DFT results

According to r²SCAN, N on O's site near the interface of amorphous Al2O3 on amorphous InGaZn4O7 (6.4 Å into the amorphous InGaZn4O7 from interface 1, at a site bonded to 1 Ga + 1 In + 2 Zn) (remark: one site in one model; one charge is only metastable; the glass itself may hold the carrier; includes a wider rearrangement of the stack; not converged with the cell's size; the same calculation in HSE06 missed its lab check) has a thermodynamic transition level ε(+4/+3) relative to the valence band maximum of amorphous InGaZn4O7 of -0.02 eV. According to r²SCAN, a single oxygen vacancy flanked by 2 N that substitute for 2 O, near the interface of amorphous HfO2 on amorphous InGaZn4O7 (z = 0.6 Å into amorphous InGaZn4O7, with z = 0 at interface 1) (remark: one site in one model; a metastable level in HSE06; the glass itself may hold the carrier; a nearby site is lower; a lower state of another sort isn't counted; includes a wider rearrangement of the stack; an unsure charge correction; the same calculation in HSE06 missed its lab check) has a thermodynamic transition level ε(+5/+4) relative to the valence band maximum of amorphous InGaZn4O7 of 0.56 eV.